First-principles data

r2SCAN + SOC run on CaH2Br2 [P-1] finished: bandgap (r2SCAN, SOC included) = 5.21 eV